Relaxed structures from a DFT study of a regular Si-N bond near the interface of Si3N4 on Si(001)

They can include metastable forms and reference structures, such as a clean host or a free molecule. Learned potentials proposed many of the starting structures, and made any amorphous part.

A reaction's end (FH19N72Si163), relaxed in r2SCAN:
255
Lattice="11.5491 0 0 0 11.5491 0 0.5542 0.4135 28.1478" pbc="T T T"
N 6.859 3.535 0.026
Si 6.568 8.954 0.044
N 11.403 5.027 0.082
N 6.566 10.643 0.124
H 0.105 5.994 0.251
N 4.038 3.933 0.467
N 4.164 0.229 0.575
Si 9.717 0.46 0.799
Si 9.927 4.56 0.974
Si 9.716 8.469 0.982
Si 2.478 3.464 1.142
Si 5.641 3.804 1.213
Si 2.555 11.525 1.238
Si 2.816 7.736 1.32
Si 5.654 11.421 1.411
Si 5.211 7.843 1.542
Si 9.97 2.377 2.212
Si 2.125 5.676 2.335
Si 9.768 6.393 2.372
Si 5.885 5.818 2.503
Si 9.627 10.215 2.484
Si 5.996 1.927 2.574
Si 2.165 9.646 2.573
Si 2.268 1.814 2.701
Si 5.717 9.687 2.928
Si 8.038 2.18 3.716
Si 0.186 6.073 3.693
Si 0.203 2.167 3.78
Si 7.872 6.065 3.766
Si 0.1 9.901 3.76
Si 3.965 5.789 3.88
Si 4.147 1.948 4.047
Si 7.823 9.865 3.952
Si 3.84 9.751 4.216
Si 0.183 4.129 5.101
Si 7.928 4.096 5.109
Si 0.167 7.945 5.134
Si 0.168 0.246 5.179
Si 7.893 0.292 5.214
Si 7.853 7.903 5.235
Si 4.044 3.945 5.292
Si 3.95 7.718 5.313
Si 4.004 0.142 5.483
Si 6.017 4.051 6.548
Si 9.828 4.085 6.506
Si 9.809 7.885 6.544
Si 9.814 0.211 6.579
Si 2.062 4.055 6.555
Si 2.021 7.872 6.605
Si 5.932 7.862 6.592
Si 2.012 0.229 6.675
Si 6.012 0.212 6.669
Si 9.813 2.176 7.901
Si 2.052 5.958 7.95
Si 5.965 5.951 7.943
Si 9.809 5.975 7.925
Si 9.813 9.809 7.925
Si 2.037 2.178 7.975
Si 5.975 2.169 7.967
Si 2.069 9.799 7.96
Si 5.977 9.787 7.959
Si 4.008 2.18 9.281
Si 7.91 2.174 9.298
Si 11.684 2.181 9.336
Si 4.009 5.986 9.272
Si 7.88 5.973 9.296
Si 11.708 5.965 9.325
Si 4.022 9.814 9.286
Si 7.899 9.794 9.311
Si 11.715 9.787 9.332
Si 4.018 0.217 10.589
Si 7.892 0.224 10.605
Si 11.713 0.212 10.618
Si 4.003 4.097 10.662
Si 7.882 4.084 10.694
Si 11.712 4.092 10.727
Si 4.02 7.888 10.67
Si 7.882 7.873 10.682
Si 11.722 7.862 10.718
Si 2.102 0.242 11.948
Si 5.945 0.274 11.926
Si 5.921 4.112 12.021
Si 5.946 7.927 12.037
Si 9.803 11.706 11.969
Si 2.113 4.115 12.071
Si 9.794 4.087 12.076
Si 9.783 7.808 12.065
Si 2.116 7.886 12.081
Si 2.155 2.145 13.341
Si 9.821 2.091 13.284
Si 5.871 2.169 13.333
Si 9.754 9.766 13.32
Si 2.059 9.893 13.32
Si 5.945 9.934 13.295
Si 5.97 6.012 13.434
Si 2.153 5.988 13.54
Si 9.809 5.945 13.554
Si 7.857 2.045 14.533
Si 11.759 2.028 14.612
Si 4.003 10.139 14.601
Si 11.663 9.738 14.659
Si 7.842 9.784 14.683
Si 4.001 2.287 14.819
Si 7.829 5.893 14.893
Si 11.771 5.915 14.929
Si 4.134 6.124 14.904
Si 4.121 8.302 15.953
Si 11.527 11.667 15.952
Si 7.808 11.758 15.951
Si 7.932 3.782 16.057
Si 11.798 3.811 16.112
Si 7.757 7.904 16.144
Si 3.88 0.376 16.204
Si 11.824 7.935 16.203
Si 4.188 4.185 16.322
H 9.65 9.777 17.144
Si 9.658 0.689 17.325
Si 9.848 3.161 17.276
Si 9.745 8.282 17.296
Si 2.33 8.555 17.388
Si 1.768 11.575 17.404
Si 5.951 11.758 17.383
Si 2.141 3.975 17.548
Si 5.888 8.577 17.467
Si 6.215 3.312 17.612
N 2.044 10.076 18.248
N 6.034 10.184 18.179
F 3.007 2.74 18.261
N 6.249 1.621 18.43
N 1.127 1.104 18.632
N 2.743 7.348 18.565
N 5.633 7.408 18.733
H 1.919 1.727 18.806
H 6.384 6.729 18.823
N 9.81 4.005 18.857
H 6.779 10.151 18.887
N 6.668 4.371 18.961
N 1.346 4.617 18.982
H 11.574 7.181 18.965
Si 4.181 6.835 19.427
N 4.027 5.106 19.473
N 11.087 9.895 19.495
Si 9.834 11.119 19.481
Si 1.351 7.292 19.603
Si 9.81 8.673 19.605
Si 8.244 4.07 19.676
Si 11.342 4.199 19.729
Si 1.218 10.114 19.823
N 8.659 9.979 20.071
Si 6.407 1.7 20.203
Si 5.385 4.304 20.203
Si 0.505 1.162 20.253
Si 2.486 4.915 20.327
N 10.425 0.708 20.568
N 7.824 2.622 20.614
N 0.437 2.828 20.612
N 1.643 8.707 20.574
N 5.111 2.711 20.719
H 9.818 1.485 20.816
N 1.76 6.335 20.909
H 3.986 10.252 20.896
N 9.312 7.727 20.991
N 1.493 11.436 20.975
N 8.414 5.042 21.094
H 6.106 8.646 21.057
N 10.98 5.033 21.245
N 4.175 7.176 21.205
N 5.989 0.545 21.482
H 6.531 5.803 21.613
Si 2.602 7.74 21.573
Si 8.333 9.167 21.598
N 5.804 5.101 21.681
Si 9.63 6.126 21.685
N 3.111 4.349 21.839
N 6.609 9.183 21.764
N 3.987 10.377 21.911
Si 11.252 3.468 22.024
Si 8.289 3.591 22.004
Si 4.887 1.775 22.155
Si 4.306 5.699 22.229
Si 5.704 10.558 22.295
Si 2.645 11.434 22.3
N 3.176 1.544 22.374
N 9.779 2.793 22.396
H 11.611 8.764 22.501
Si 2.516 3.076 22.847
H 11.045 11.497 22.812
N 11.327 7.97 23.063
N 0.825 3.014 23.197
N 2.433 8.086 23.159
N 8.971 9.52 23.221
N 9.317 6.396 23.422
N 7.981 3.8 23.719
N 5.447 2.02 23.813
Si 9.832 8.072 23.833
N 10.907 11.491 23.824
N 8.23 0.933 23.851
Si 9.101 2.409 23.911
N 4.23 5.933 23.928
N 2.132 10.824 23.89
Si 1.118 7.424 23.953
N 6.061 10.813 24.004
N 1.369 5.779 24.086
Si 9.236 11.065 24.172
H 4.457 7.912 24.264
Si 6.596 0.872 24.442
N 3.081 3.51 24.386
Si 2.687 9.23 24.382
H 0.603 5.262 24.507
Si 8.402 5.317 24.482
Si 2.832 5.189 24.746
N 4.322 8.801 24.735
Si 11.987 2.732 24.83
Si 0.803 11.522 24.804
N 7.055 6.296 24.888
Si 5.51 5.626 25.026
N 10.28 2.5 25.073
Si 4.474 2.782 25.07
Si 5.577 9.763 25.298
N 1.412 8.408 25.366
N 1.289 1.478 25.541
N 10.102 8.387 25.562
N 5.246 4.125 25.794
N 11.954 4.077 25.888
N 8.812 10.83 25.85
N 9.122 4.875 26.015
N 6.586 1.007 26.186
Si 10.316 3.714 26.25
N 11.883 10.701 26.173
N 3.929 1.721 26.315
N 6.993 8.835 26.286
Si 11.666 9.022 26.287
Si 6.779 7.071 26.447
Si 8.827 9.22 26.357
N 2.82 5.332 26.485
N 4.768 10.575 26.532
N 5.207 6.504 26.576
Si 2.309 1.712 26.94
Si 5.046 0.632 27.002
H 4.064 10.03 27.012
Si 8.012 11.936 27.027
Si 4.447 5.053 27.071
Si 1.419 4.57 27.151
H 10.285 3.257 27.637
Si 8.59 5.081 27.681
N 7.804 6.583 27.691
Si 12.005 11.068 27.846
N 9.048 1.329 27.89
N 2.058 3.179 27.935
H 2.993 8.338 28.037
N 2.044 11.881 27.999
H 7.747 2.979 28.114
H 8.398 7.313 28.074
N 8.849 9.004 28.068
N 11.612 9.235 28.054

A reaction's end (FH19N72Si163), relaxed in HSE06:
255
Lattice="11.5491 0 0 0 11.5491 0 0.5542 0.4135 28.1478" pbc="T T T"
N 6.87 3.529 0.037
Si 6.559 8.941 0.03
N 11.414 5.007 0.11
N 6.55 10.629 0.121
H 0.093 5.982 0.259
N 4.046 3.942 0.469
N 4.157 0.219 0.574
Si 9.709 0.451 0.801
Si 9.927 4.547 0.981
Si 9.717 8.47 0.962
Si 2.491 3.462 1.145
Si 5.646 3.799 1.215
Si 2.55 11.519 1.237
Si 2.823 7.722 1.347
Si 5.643 11.406 1.41
Si 5.216 7.83 1.554
Si 9.965 2.361 2.219
Si 2.131 5.657 2.348
Si 9.775 6.387 2.371
Si 5.89 5.805 2.512
Si 9.634 10.201 2.483
Si 5.991 1.912 2.575
Si 2.171 9.639 2.583
Si 2.271 1.805 2.705
Si 5.718 9.675 2.932
Si 8.035 2.157 3.725
Si 0.187 6.052 3.7
Si 0.201 2.145 3.787
Si 7.879 6.048 3.772
Si 0.103 9.88 3.768
Si 3.97 5.769 3.888
Si 7.828 9.846 3.954
Si 4.148 1.928 4.057
Si 3.844 9.736 4.226
Si 0.181 4.106 5.109
Si 7.93 4.076 5.116
Si 0.169 7.923 5.141
Si 0.165 0.221 5.194
Si 7.895 0.268 5.227
Si 7.855 7.884 5.242
Si 4.048 3.926 5.302
Si 3.951 7.697 5.317
Si 4.007 0.122 5.498
Si 9.828 4.056 6.517
Si 9.81 0.177 6.602
Si 2.062 4.029 6.562
Si 6.021 4.029 6.561
Si 2.023 7.845 6.612
Si 5.931 7.837 6.598
Si 9.812 7.857 6.553
Si 2.012 0.201 6.689
Si 6.015 0.184 6.687
Si 9.811 2.148 7.917
Si 9.812 5.946 7.936
Si 5.977 2.146 7.98
Si 2.037 2.153 7.985
Si 2.053 5.93 7.957
Si 5.967 5.93 7.958
Si 2.067 9.766 7.974
Si 5.973 9.752 7.975
Si 9.807 9.765 7.952
Si 7.909 2.148 9.316
Si 11.685 2.15 9.348
Si 4.007 2.152 9.293
Si 7.887 5.946 9.311
Si 11.711 5.931 9.336
Si 4.006 5.955 9.283
Si 7.885 9.736 9.341
Si 4.019 9.771 9.305
Si 11.717 9.743 9.351
Si 4.016 0.183 10.594
Si 7.89 0.181 10.602
Si 11.715 0.174 10.624
Si 3.996 4.069 10.678
Si 7.877 4.064 10.712
Si 11.715 4.06 10.74
Si 4.013 7.843 10.698
Si 7.873 7.815 10.74
Si 11.727 7.815 10.746
Si 5.949 0.221 11.921
Si 2.102 0.201 11.955
Si 5.911 4.083 12.041
Si 9.798 11.67 11.965
Si 2.11 4.077 12.095
Si 9.795 4.072 12.085
Si 2.118 7.827 12.123
Si 5.917 7.824 12.097
Si 9.798 7.782 12.108
Si 5.879 2.125 13.311
Si 9.803 2.061 13.259
Si 2.07 9.853 13.33
Si 5.977 9.865 13.272
Si 2.146 2.099 13.35
Si 9.793 9.758 13.354
Si 2.142 5.925 13.603
Si 5.882 5.909 13.558
Si 9.805 5.913 13.59
Si 7.853 2.027 14.523
Si 11.724 2.022 14.584
Si 4.047 10.015 14.565
Si 7.859 9.74 14.676
Si 11.704 9.771 14.715
Si 4.023 2.182 14.791
Si 7.815 5.848 14.914
Si 11.763 5.911 14.987
Si 4.029 5.921 15.116
Si 7.83 11.727 15.912
Si 4.115 8.219 15.973
Si 11.611 11.729 16.01
Si 4.009 0.267 16.124
Si 7.879 3.748 16.071
Si 11.727 3.773 16.104
Si 7.769 7.868 16.142
Si 11.831 7.963 16.241
Si 4.018 3.797 16.571
H 9.619 9.798 17.123
Si 9.661 0.674 17.275
Si 9.801 3.147 17.284
Si 9.737 8.307 17.305
Si 2.339 8.664 17.388
Si 6.026 11.714 17.398
Si 1.964 11.752 17.366
Si 5.907 8.538 17.459
Si 6.205 3.218 17.651
Si 1.834 3.306 17.734
N 6.109 10.135 18.157
N 2.051 10.221 18.231
N 6.348 1.569 18.448
N 1.698 1.613 18.513
N 2.767 7.427 18.543
N 5.649 7.385 18.732
H 6.375 6.678 18.799
N 9.82 3.993 18.869
N 6.671 4.345 18.946
N 1.357 4.508 18.949
H 11.588 7.178 18.886
H 6.837 10.095 18.878
H 3.244 1.097 19.228
F 3.974 0.508 19.396
N 4.036 5.102 19.435
Si 4.179 6.838 19.406
N 11.117 9.88 19.446
Si 9.914 11.138 19.384
Si 1.357 7.327 19.537
Si 9.814 8.705 19.617
Si 8.244 4.068 19.674
Si 11.344 4.239 19.759
Si 1.229 10.14 19.787
Si 0.76 1.347 20.064
N 8.742 10.065 20.116
N 10.651 0.872 20.185
Si 6.434 1.699 20.218
Si 5.396 4.317 20.194
Si 2.491 4.9 20.264
H 10.031 1.656 20.356
N 1.629 8.726 20.542
N 7.847 2.627 20.614
N 5.141 2.728 20.719
N 0.504 2.91 20.654
N 1.752 6.331 20.816
N 1.558 11.521 20.826
H 4.034 10.354 20.866
N 9.302 7.76 20.993
H 6.132 8.682 21.05
N 8.412 5.049 21.087
N 4.157 7.177 21.179
N 10.963 5.058 21.267
N 6.025 0.58 21.523
Si 2.582 7.729 21.525
H 6.53 5.823 21.604
Si 8.355 9.217 21.603
N 5.798 5.129 21.663
Si 9.61 6.15 21.689
N 6.631 9.234 21.743
N 3.108 4.379 21.81
N 4.003 10.416 21.885
Si 11.257 3.481 22.043
Si 8.319 3.59 21.994
Si 4.903 1.799 22.158
Si 4.294 5.711 22.208
Si 2.661 11.479 22.231
N 3.181 1.583 22.345
Si 5.713 10.59 22.297
N 9.796 2.768 22.381
H 11.601 8.736 22.472
Si 2.518 3.112 22.83
H 11.031 11.559 22.811
N 11.313 7.954 23.046
N 2.415 8.086 23.112
N 0.835 3.048 23.212
N 8.98 9.542 23.229
N 9.291 6.418 23.42
N 8.011 3.807 23.704
N 5.444 2.028 23.823
Si 9.825 8.085 23.825
N 2.101 10.848 23.804
N 10.895 11.528 23.819
N 8.233 0.946 23.873
Si 9.12 2.412 23.905
N 4.227 5.946 23.915
Si 1.114 7.429 23.934
N 6.066 10.821 24.009
N 1.374 5.79 24.103
H 4.43 7.93 24.249
Si 9.234 11.08 24.185
Si 2.668 9.258 24.311
Si 6.595 0.88 24.449
N 3.088 3.523 24.374
H 0.616 5.277 24.54
Si 8.401 5.322 24.48
Si 2.84 5.197 24.749
N 4.3 8.834 24.691
Si 12.003 2.752 24.837
Si 0.805 11.547 24.775
N 7.049 6.287 24.894
Si 5.498 5.636 25.019
N 10.297 2.522 25.067
Si 4.47 2.787 25.072
N 1.405 8.445 25.318
Si 5.564 9.77 25.288
N 1.303 1.489 25.535
N 10.102 8.403 25.548
N 5.235 4.136 25.79
N 11.959 4.088 25.904
N 8.809 10.832 25.858
N 9.124 4.885 26.014
N 11.895 10.721 26.147
N 6.58 1.004 26.193
N 3.932 1.722 26.317
Si 10.319 3.726 26.251
N 6.987 8.832 26.284
Si 11.663 9.046 26.253
Si 6.775 7.066 26.446
Si 8.823 9.221 26.353
N 2.822 5.333 26.49
N 4.761 10.57 26.53
N 5.198 6.513 26.566
Si 2.315 1.713 26.943
Si 5.045 0.625 27.003
H 4.041 10.033 26.989
Si 8.002 11.93 27.035
Si 4.447 5.057 27.071
Si 1.428 4.568 27.165
H 10.264 3.244 27.633
Si 8.589 5.08 27.68
N 7.793 6.579 27.695
Si 11.998 11.077 27.825
N 9.032 1.318 27.907
N 2.074 3.178 27.941
N 11.599 9.254 28.02
N 2.036 11.884 28
H 7.762 2.976 28.129
H 8.387 7.311 28.071
H 2.996 8.319 28.066
N 8.842 8.994 28.061

A reaction's end (FH19N72Si163), relaxed in HSE06:
255
Lattice="11.5491 0 0 0 11.5491 0 0.5542 0.4135 28.1478" pbc="T T T"
N 6.876 3.525 0.044
Si 6.566 8.938 0.03
N 11.42 5 0.113
N 6.562 10.624 0.133
H 0.087 5.979 0.25
N 4.049 3.943 0.485
N 4.162 0.21 0.583
Si 9.718 0.447 0.805
Si 9.934 4.535 0.979
Si 9.726 8.469 0.958
Si 2.493 3.456 1.147
Si 5.652 3.795 1.221
Si 2.551 11.515 1.236
Si 2.824 7.717 1.343
Si 5.648 11.399 1.418
Si 5.218 7.826 1.551
Si 9.968 2.357 2.221
Si 2.128 5.654 2.344
Si 9.775 6.38 2.365
Si 5.891 5.802 2.513
Si 9.636 10.196 2.483
Si 5.993 1.906 2.578
Si 2.169 9.634 2.579
Si 2.269 1.799 2.705
Si 5.718 9.666 2.936
Si 8.036 2.153 3.725
Si 0.185 6.048 3.697
Si 0.202 2.141 3.789
Si 7.881 6.046 3.769
Si 0.102 9.876 3.767
Si 3.967 5.766 3.884
Si 7.828 9.841 3.952
Si 4.146 1.925 4.056
Si 3.84 9.731 4.223
Si 0.178 4.104 5.107
Si 7.926 4.074 5.113
Si 0.164 7.918 5.138
Si 0.162 0.217 5.192
Si 7.892 0.264 5.224
Si 7.852 7.88 5.24
Si 4.042 3.923 5.299
Si 3.944 7.693 5.313
Si 4 0.119 5.495
Si 9.823 4.053 6.513
Si 9.805 0.174 6.598
Si 2.056 4.027 6.56
Si 6.015 4.026 6.555
Si 2.016 7.841 6.61
Si 5.925 7.832 6.592
Si 9.806 7.853 6.551
Si 2.006 0.198 6.687
Si 6.009 0.181 6.68
Si 9.803 2.145 7.912
Si 9.803 5.943 7.932
Si 9.798 9.763 7.947
Si 5.968 2.142 7.973
Si 2.029 2.15 7.983
Si 2.043 5.928 7.956
Si 5.957 5.926 7.952
Si 5.962 9.749 7.965
Si 2.057 9.762 7.97
Si 7.899 2.145 9.309
Si 11.675 2.148 9.345
Si 3.998 2.15 9.288
Si 7.874 5.941 9.304
Si 11.699 5.929 9.334
Si 3.998 5.953 9.28
Si 7.871 9.734 9.33
Si 11.706 9.742 9.348
Si 4.01 9.769 9.297
Si 4.005 0.179 10.586
Si 7.873 0.177 10.592
Si 11.701 0.172 10.621
Si 3.986 4.066 10.673
Si 7.862 4.059 10.706
Si 11.699 4.058 10.737
Si 4.002 7.843 10.691
Si 7.855 7.814 10.725
Si 11.71 7.815 10.742
Si 2.091 0.197 11.947
Si 5.934 0.221 11.916
Si 5.898 4.08 12.038
Si 9.777 11.663 11.954
Si 2.096 4.077 12.087
Si 9.776 4.069 12.08
Si 2.104 7.828 12.112
Si 5.906 7.826 12.089
Si 9.772 7.781 12.096
Si 9.773 2.052 13.247
Si 2.132 2.097 13.339
Si 5.857 2.122 13.312
Si 9.768 9.753 13.346
Si 2.056 9.851 13.325
Si 5.968 9.867 13.266
Si 5.872 5.912 13.547
Si 2.127 5.928 13.588
Si 9.772 5.916 13.578
Si 7.829 2.027 14.525
Si 11.702 2.003 14.555
Si 4.038 10.008 14.555
Si 7.842 9.745 14.683
Si 11.681 9.747 14.699
Si 3.997 2.198 14.795
Si 7.791 5.851 14.922
Si 11.735 5.923 14.953
Si 4.019 5.934 15.094
Si 7.808 11.735 15.926
Si 11.66 3.779 16.033
Si 4.118 8.217 15.968
Si 11.561 11.707 15.98
Si 3.991 0.265 16.106
Si 7.834 3.742 16.078
Si 7.756 7.876 16.151
Si 11.822 7.951 16.24
Si 4.004 3.844 16.559
H 9.618 9.794 17.123
Si 9.644 0.685 17.288
Si 9.774 3.165 17.273
Si 9.732 8.301 17.307
Si 1.928 11.661 17.294
Si 2.346 8.622 17.386
Si 5.996 11.729 17.41
Si 5.895 8.551 17.473
Si 1.777 3.467 17.643
Si 6.161 3.237 17.683
N 2.071 10.188 18.231
N 6.056 10.157 18.174
N 1.65 1.544 18.444
N 6.237 1.574 18.486
N 2.788 7.396 18.523
N 9.816 4.031 18.834
N 1.271 4.623 18.848
H 6.385 6.719 18.819
N 5.662 7.43 18.766
H 2.559 1.623 18.912
H 11.588 7.145 18.865
H 6.767 10.113 18.912
N 6.698 4.345 18.957
N 4.122 5.141 19.438
Si 4.193 6.852 19.44
N 11.115 9.882 19.443
Si 9.902 11.126 19.393
Si 1.373 7.202 19.501
Si 9.816 8.694 19.617
Si 8.27 4.065 19.662
Si 11.341 4.293 19.719
F 2.917 3.074 19.843
Si 1.234 10.089 19.787
Si 0.702 1.328 20.111
N 8.734 10.052 20.109
N 10.617 0.848 20.236
Si 5.455 4.375 20.24
Si 2.588 4.695 20.216
Si 6.471 1.718 20.253
H 9.992 1.629 20.418
N 1.597 8.642 20.511
N 7.929 2.594 20.583
N 0.461 2.929 20.595
N 5.27 2.793 20.822
N 1.818 6.212 20.765
N 1.597 11.519 20.795
H 3.987 10.136 20.935
N 9.294 7.756 20.992
N 8.424 5.035 21.079
H 6.115 8.661 21.08
N 4.159 7.219 21.198
N 10.965 5.082 21.251
N 6.028 0.583 21.526
Si 2.541 7.642 21.509
H 6.539 5.949 21.627
Si 8.35 9.21 21.603
N 5.841 5.224 21.695
Si 9.61 6.148 21.688
N 6.629 9.235 21.746
N 3.179 4.439 21.892
N 4.012 10.424 21.909
Si 11.28 3.509 22.018
Si 8.353 3.579 21.982
Si 4.942 1.828 22.195
Si 4.311 5.754 22.239
Si 2.684 11.503 22.233
Si 5.721 10.595 22.302
N 3.22 1.599 22.365
N 9.832 2.774 22.384
H 11.597 8.717 22.461
Si 2.574 3.149 22.849
H 11.033 11.536 22.809
N 11.306 7.942 23.042
N 2.397 8.077 23.087
N 0.871 3.065 23.18
N 8.979 9.54 23.226
N 9.285 6.414 23.419
N 8.03 3.797 23.693
Si 9.822 8.08 23.824
N 2.1 10.859 23.789
N 10.899 11.519 23.816
N 8.246 0.949 23.877
N 5.467 2.04 23.858
Si 9.145 2.411 23.901
Si 1.11 7.432 23.937
N 4.245 5.979 23.955
N 6.074 10.829 24.015
N 1.381 5.799 24.127
Si 9.239 11.077 24.187
H 4.42 7.916 24.273
Si 2.67 9.26 24.272
N 3.091 3.532 24.422
Si 6.611 0.884 24.468
Si 8.407 5.31 24.48
H 0.63 5.286 24.578
N 4.297 8.84 24.678
Si 0.488 2.766 24.812
Si 2.855 5.218 24.766
Si 0.809 11.552 24.771
N 7.066 6.28 24.915
Si 5.511 5.643 25.045
N 10.33 2.52 25.053
Si 4.484 2.797 25.101
N 1.408 8.463 25.303
Si 5.562 9.769 25.285
N 1.318 1.493 25.522
N 10.107 8.404 25.545
N 5.248 4.145 25.819
N 11.979 4.09 25.899
N 8.815 10.831 25.861
N 9.134 4.863 26.013
N 11.895 10.731 26.146
N 6.592 0.999 26.209
Si 10.342 3.713 26.246
Si 11.67 9.055 26.245
N 3.945 1.718 26.331
N 6.997 8.83 26.288
Si 8.829 9.22 26.353
N 2.831 5.353 26.512
Si 6.796 7.064 26.462
N 4.773 10.564 26.538
N 5.218 6.521 26.596
Si 2.322 1.713 26.938
Si 5.054 0.618 27.013
H 4.031 10.035 26.973
Si 8.013 11.925 27.045
Si 4.454 5.07 27.092
Si 1.44 4.569 27.166
H 10.297 3.23 27.628
Si 8.601 5.066 27.679
N 7.821 6.573 27.705
Si 12.004 11.077 27.824
N 9.043 1.316 27.911
N 2.082 3.176 27.939
N 11.607 9.255 28.015
N 2.041 11.884 27.997
H 7.762 2.97 28.132
H 8.418 7.3 28.082
H 2.995 8.315 28.063
N 8.85 8.994 28.061
